First-principles data

Task: estimate the r2SCAN on r2SCAN+rVV10 geometries result for a surface W atom (bonded to 10 W, and to Se of the adsorbate; level with the adsorbate-free surface's top heavy atom; one of 3 alike) beside reacted H2Se (split into Se (on W) and 2 × H (on W)) on uncovered (110) face of tungsten (coverage 0.88 per nm²) (remark: other products may be lower).
Answer: ground-state q$_{Bader}$(W) 0.11 e, atoms-in-molecules (AIM) charge on W with the core vacancy present and its charge counted -0.48 e and spread of initial-state W 4f7/2 binding-energy shifts over like sites (maximum minus minimum) 0.11 eV